First-principles data

We ran r2SCAN+U on a neutral In vacancy in MnInO3 (P63cm) (site 4b at 1/3 2/3 0.26, In-rich) and found that its formation enthalpy is 7.47 eV.